Simulation summary

Compound & Symmetry & System & Functional & Remark & Work function [eV] & observed \\
\hline
Pt2Al & - & (100) film, about 11 Å thick, with Ir for the outermost Pt & DFT-r2SCAN & - & 4.67 & - \\
ZnAl & P4/nmm & (100) surface, 4.2 Å film & DFT (LDA) & - & 4.38 & - \\
Al$_{5}$PtRh$_{4}$ (110) & P4/mmm & 6.2 Å thick film & HISS & - & 4.83 & - \\
CaNiSb$_{2}$ (100) & P4/nmm & 6.5 Å thick film & r2SCAN+rVV10 & - & 3.83 & - \\
Hf$_{3}$PTe$_{3}$ (010) & P2$_{1}$/m & 5.7 Å thick film & MVS & - & 4.46 & - \\
Hf$_{6}$VZn$_{5}$ (010) & Cmmm & 6.9 Å thick film & DFT-PBEsol & - & 4.34 & - \\
NaO$_{2}$Tl (001) & I4$_{1}$/amd & 9.4 Å thick film & r2SCAN+D3(BJ) & doubtful & 5.42 & - \\
GaLa$_{2}$Te (001) & Cmcm & 4.4 Å thick film & mBEEF & - & 2.59 & - \\
AgAlCo (100) & I4mm & 8.7 Å thick film & DFT-PBEsol & - & 4.20 & - \\
Al$_{3}$Ti$_{2}$Zn (10$\bar{1}$0) & P6$_{3}$/mmc & 4.4 Å thick film & DFT-PBEsol & - & 4.19 & - \\
NSc$_{2}$Sn & - & thin film exposing the (11$\bar{2}$0) face, approximately 10 Å thick, indexed in the ordered unit cell, with Al on the outermost Sc sites & DFT-PBEsol & - & 4.29 & - \\
YAgSn & - & (10-10) film, about 8 Å thick, with Zn for the outermost Ag & vdW-DF-C09 & - & 4.27 & - \\
SrVCoP2 & I-4m2 & (100) surface, 7.6 Å film & DFT-r2SCAN & doubtful & 3.77 & - \\
Co$_{2}$P$_{2}$Y (100) & P4/nmm & 5.8 Å thick film & DFT-r2SCAN & - & 4.09 & - \\
ZrPtGa2 & Pnma & (001) surface, 4.9 Å film & DFT-PBEsol & - & 4.49 & - \\
C$_{5}$Ti$_{3}$V$_{2}$ & - & thin film exposing the (010) face, ~8 Å thick, outermost Ti replaced by Ta & DFT (LDA) & - & 4.09 & - \\
rock salt NZr (001) & Fm$\bar{3}$m & 15.9 Å thick film & DFT (LDA) & - & 2.48 & NZr (Fm-3m): work function = 3.9 eV \\
La$_{3}$Mg$_{3}$PdPt$_{2}$ (10$\bar{1}$0) & P$\bar{6}$2m & 6.6 Å thick film & DFT-r2SCAN & - & 2.68 & - \\
GeLaNi$_{2}$Sb (110) & P4/nmm & 4.3 Å thick film & DFT-PBEsol & - & 4.09 & - \\
AgSn4 & P4/nbm & (101) surface, 4.4 Å film & DFT-HSE06 & - & 4.23 & - \\
AsSSc$_{2}$ (10$\bar{1}$0) & R$\bar{3}$m & 10.8 Å thick film & DFT-PBEsol & - & 3.79 & - \\
NbPRu (010) & Pnma & 7.4 Å thick film & WC & - & 4.23 & - \\
IrB2 & Pmmn & (100) surface, 7.8 Å film & DFT-HSE06 & - & 5.23 & - \\
Cu$_{3}$Sr (10$\bar{1}$0) & P6$_{3}$/mmc & 10.8 Å thick film & DFT-PBEsol & - & 3.47 & - \\